Computed values

the intermediate in the aqueous cleavage of the Zr-N bond of Zr(OH)3-NHZr(OH)3 (a cluster model of the oxidised surface of a nitride of Zr) by HCl, 3 further explicit waters, etchant at 1 mol/L, its parts already together, a path on which the metal first binds the new group; at this point: with the bond whole and a new group other than water on the metal
functional: B3LYP-D4/C-PCM
distance between the central Zr and the leaving N: 2.259 Å
zirconium–chlorine distance in the new bond: 2.576 Å
new bond–leaving group bond angle: 169 °

first transition state in the aqueous cleavage of the Zr-N bond of Zr(OH)3-NH2 (a cluster model of the oxidised surface of a nitride of Zr) by HF, 3 further explicit waters, etchant at 1 mol/L, a path on which the metal first binds the new group; at this point: Zr-F forms
functional: B3LYP-D4/C-PCM
distance between the central Zr and the leaving N: 2.356 Å
modulus of the imaginary frequency ω_i: 122 cm^-1
length of the forming Zr–F bond: 2.922 Å
angle between the incoming and leaving groups at the reaction center: 146 °

gaseous Zr(NMe2)3(OPh)
functional: PBE0-D3(BJ)
central-atom-to-ligand Zr-N distance: 2.033 Å
central-atom-to-ligand Zr-O distance: 1.984 Å
intrinsic atomic orbital charge on the central Zr: 1.43 e
atoms-in-molecules (AIM) charge of the central Zr atom: 2.44 e

gas-phase reaction Zr(N(CH3)2)4 + cyclo[NHSiH2NHSiH2] → Zr(NHSiH2NHSiH2N(CH3)2)(N(CH3)2)3, second reactant: a molecular model of a silazane ring of two Si; surface modeled: silicon nitride
functional: ωB97X-D3(BJ)
remark: the new group bends back onto the metal, which a surface may not allow
r(Zr···N) in the product (cleaved bond): 2.58 Å
Zr–N Mayer bond order in the product (broken bond): 0.19
length of the new zirconium–nitrogen bond in the reaction product: 2.12 Å
Mayer bond order of the new Zr-N bond in the product: 0.87
length of the new silicon–nitrogen bond in the reaction product: 1.77 Å
Mayer bond order of the new Si-N bond in the product: 0.89